r2SCAN meta-GGA run on Ca₂Pt₂Sn in C2/c finished: (ρλ)_max (worst transport axis) = 30.8 ×10⁻¹⁶ Ω m²
r2SCAN meta-GGA run on Hf₃Cu₂Zn₇ in R3̄m finished: (ρλ)_max (worst transport axis) = 15.6 ×10⁻¹⁶ Ω m², transport spin polarization = -6 %
r2SCAN meta-GGA run on Ca₂CuSn₂ in C2/m finished: (ρλ)_max (worst transport axis) = 39.6 ×10⁻¹⁶ Ω m²
r2SCAN meta-GGA run on Mg3CuAg2 in P4/mmm finished: (ρλ)_max (worst transport axis) = 10.2 ×10⁻¹⁶ Ω m²
r2SCAN meta-GGA run on ScNi₂P₂ in I4/mmm finished: (ρλ)_max (worst transport axis) = 18.1 ×10⁻¹⁶ Ω m²
r2SCAN meta-GGA run on ZrCo₆Ga₆ in Immm finished: (ρλ)_max (worst transport axis) = 114 ×10⁻¹⁶ Ω m²
r2SCAN meta-GGA run on SrCu₅P₂ in Immm finished: (ρλ)_max (worst transport axis) = 16.9 ×10⁻¹⁶ Ω m²
r2SCAN meta-GGA run on LaCo₄Ge₄ in I4/m finished: (ρλ)_max (worst transport axis) = 29.8 ×10⁻¹⁶ Ω m²
r2SCAN meta-GGA run on Zr₂WNi in P4/mmm finished: (ρλ)_max (worst transport axis) = 13.8 ×10⁻¹⁶ Ω m²
r2SCAN meta-GGA run on Sr₂LaIn in P4mm finished: (ρλ)_max (worst transport axis) = 69.8 ×10⁻¹⁶ Ω m², transport spin polarization = -23 %
r2SCAN meta-GGA run on VNi₂Al₅ in I4/mmm finished: (ρλ)_max (worst transport axis) = 27.1 ×10⁻¹⁶ Ω m²
r2SCAN meta-GGA run on Ti₆Sn₂As in P6̄2m finished: (ρλ)_max (worst transport axis) = 63.4 ×10⁻¹⁶ Ω m²
r2SCAN meta-GGA run on RhPt in Pmmn finished: (ρλ)_max (worst transport axis) = 4.50 ×10⁻¹⁶ Ω m², transport spin polarization = 1 %
r2SCAN meta-GGA run on ScZrRuAl in P4mm finished: (ρλ)_max (worst transport axis) = 54.0 ×10⁻¹⁶ Ω m²
r2SCAN meta-GGA run on Ru2GaGe in P4/mmm finished: (ρλ)_max (worst transport axis) = 9.45 ×10⁻¹⁶ Ω m²
r2SCAN meta-GGA run on Pd₄AlSn in Pnma finished: (ρλ)_max (worst transport axis) = 18.3 ×10⁻¹⁶ Ω m²
r2SCAN meta-GGA run on MgTaCo₂ in P4/mmm finished: (ρλ)_max (worst transport axis) = 52.0 ×10⁻¹⁶ Ω m²
r2SCAN meta-GGA run on Rh₃As₂ in P4̄m2 finished: (ρλ)_max (worst transport axis) = 16.3 ×10⁻¹⁶ Ω m²
r2SCAN meta-GGA run on Ca5Rh2Ag2 in Cmce finished: (ρλ)_max (worst transport axis) = 34.3 ×10⁻¹⁶ Ω m²
r2SCAN meta-GGA run on Gd₂CoAl₄Ge₂ in I4/mmm finished: (ρλ)_max (worst transport axis) = 146 ×10⁻¹⁶ Ω m²
r2SCAN meta-GGA run on BaMg₃Pd₂ in Cmcm finished: (ρλ)_max (worst transport axis) = 26.6 ×10⁻¹⁶ Ω m²
r2SCAN meta-GGA run on LaZnIn₂ in Cmcm finished: (ρλ)_max (worst transport axis) = 47.0 ×10⁻¹⁶ Ω m²
r2SCAN meta-GGA run on ordered Hf₀.₈Ti₀.₂N in I4/m finished: (ρλ)_max (worst transport axis) = 10.5 ×10⁻¹⁶ Ω m², transport spin polarization = -21 %
r2SCAN meta-GGA run on ordered Ni₃Sn₀.₅Si₀.₅ in P4/mmm finished: (ρλ)_max (worst transport axis) = 31.0 ×10⁻¹⁶ Ω m², transport spin polarization = 10 %